Computed values

crystal	space group	functional	bulk modulus B [GPa]
InAlGa2PSb3	Cm	PET-OMat-S (machine-learned potential)	48
Zn4CdSe4Te	R3m, #160	SevenNet-l3i5 (machine-learned potential)	50
Nb2Hf2CN3	Pmmm, #47	PET-OMAD-S (machine-learned potential)	266
GaRu2Hf	P4/mmm, #123	DFT-PBEsol	219
CuIr3	P4/mmm, #123	SevenNet-0 (machine-learned potential)	284
BeMgGe2As4	I-4, #82	PET-OMAD-S (machine-learned potential)	61
Rb4HCl2Br	P2/m, #10	DFT-PBEsol	14
ZnTiB	P-3m1, #164	DFT-PBEsol	135
Sr2Li2HfSe5	C2/m	DFT-r2SCAN	43
Cd5PbSe6	R3, #146	SevenNet-0 (machine-learned potential)	39
YTi2InC	P4/mmm	DFT-HSE06	127
GaAgSr2	Fm-3m, #225	DFT-PBEsol	34
AuIrHf4	P4/mmm, #123	PET-OMat-S (machine-learned potential)	147
Cd3HgSeTe3	R3m	Stillinger-Weber (force field)	45
TaW4Nb	Cmm2	MACE-MPA-0 (machine-learned potential)	293
TiZr2N	Immm, #71	PET-MAD-S 1.6 (machine-learned potential)	122
La2SeSO6Cl2	Pm, #6	DFT-PBEsol	40
AlAgAu2	P4/mmm, #123	DFT-PBEsol	141
Ga3In2N5	Imm2, #44	DFT-r2SCAN	168
MnV2	I4/mmm, #139	DFT-HSE06	250
Al5Ge	Cmmm, #65	MACE-MPA-0 (machine-learned potential)	74
MoSiC2	R3m, #160	PET-OMAD-S (machine-learned potential)	215
Ir2NbZr2	Immm, #71	PET-OMat-S (machine-learned potential)	176
Sn2MgSb2	Cmc21, #36	DFT-PBEsol	36